Simulation summary

compound, case, theory, remark, result
N migration at Rh(100) (toward the bulk), "the most weakly bound atom of an adsorbed layer of 10.4 N atoms/nm² (6 per cell), with the others left on the surface, from its most stable site up to 2.15 Å deep to that 2.15 to 4.3 Å deep", BEEF-vdW + harmonic transition-state theory on rescaled rev-vdW-DF2 geometries and vibrations, "not checked against measurements; a whole plane shifted sideways, so it may depend on the slab's size; metastable, as a structure with one of the layer's atoms under the surface lies lower", base-10 logarithm of the rate constant in s⁻¹ at 200 °C 4.9; base-10 logarithm of the rate constant in s⁻¹ at 300 °C 6.4; base-10 logarithm of the rate constant in s⁻¹ at 400 °C 7.4
F migration at Cu(110) (toward the bulk), "1.8 F atoms/nm², from its most stable site on the surface to that 2.15 to 4.3 Å deep", rev-vdW-DF2 + harmonic transition-state theory, "not checked against measurements; has an imaginary mode, so a lower structure may lie near; a whole plane shifted sideways, so it may depend on the slab's size; the saddle leads to a state with a displaced host atom", base-10 logarithm of the rate constant in s⁻¹ at 200 °C -21.8; base-10 logarithm of the rate constant in s⁻¹ at 300 °C -15.8; base-10 logarithm of the rate constant in s⁻¹ at 400 °C -11.6
outward diffusion of oxygen at the Mo/Si-terminated tetragonal MoSi2(110) surface, "the most weakly bound atom of an adsorbed layer of 5.6 O atoms/nm² (3 per cell), with the others left on the surface, from its most stable site 2.15 to 4.3 Å deep to that up to 2.15 Å deep", rev-vdW-DF2 + harmonic transition-state theory, not checked against measurements, base-10 logarithm of the rate constant in s⁻¹ at 200 °C 4.8; base-10 logarithm of the rate constant in s⁻¹ at 300 °C 6.2; base-10 logarithm of the rate constant in s⁻¹ at 400 °C 7.3
HfSiO4 glass, "reaction Si-O + CH3OH → Si-OCH3 + H-O of one molecule with one Si-O bond, at one 1.6 Å bond picked for a low transition state, with the attacked Si bonded to 4 O, and the leaving O to 1 Si and 1 Hf at an angle of 151° to the bond", transition-state theory on r2SCAN+rVV10, "not checked against measurements; a learned potential made the glass; other bonds change too; may be several orders of magnitude too high; the search is unsure in glasses with a metal; includes the molecule's move from another atom, where it may react more easily; the attacked bond doesn't fully break; no tunnelling or back reaction", "log₁₀ k (k in s⁻¹, from the reactant complex, 25 °C) -9.1"